Computed values

strontium scandium niobium oxide Sr2ScNbO6 (No. 148) by DFT-r2SCAN => minimum optical phonon frequency ω_min at the Γ point (imaginary modes negative) -31.66 1/cm, mean high-frequency relative permittivity 4.507, direction-averaged n(0) 2.123, refractive index difference n_e − n_o -0.019
WCrSi2C4 (No. 156) by vdW-DF-cx => density of states within about 0.2 eV of the Fermi energy 0.389 states/eV per atom, near-E_F spin polarization 4.63 %, max. atomic spin moment m_s 1.808 μB
cadmium barium phosphide Cd2BaP2 (No. 139) by DFT-HSE06 => E_f -0.60 eV/atom
silver aluminum ditelluride (AgAlTe2) (No. 31), biaxially strained by -1.6% in the (100) plane by DFT-r2SCAN (remark: without LO-TO splitting) => maximum zone-center phonon frequency (no LO-TO splitting) 364 1/cm